First-principles data

Crystal & Symmetry & Method & Magnetic moment per atom [μB per atom] \\
\hline
CoRu$_3$GeSi$_3$ & R3, #146 & DFT-HSE06 & 0.13 \\